Simulation summary

GFN1-xTB (tight binding) gives hexagonal-diamond germanium (P63/mmc) (under biaxial strain of +4.5% in the (11-20) plane) an energy relative to the unstrained cell of 37.51 meV/atom and a mean in-plane stress, positive in tension of 5.065 GPa.
PET-OMAD-S (machine-learned potential) predicts that Hf2O3 (hafnium sesquioxide) (C2/m) (+1.5% uniaxial strain parallel to [010]) has an energy relative to the unstrained cell of 1.910 meV/atom and a uniaxial stress, positive in tension of 3.154 GPa.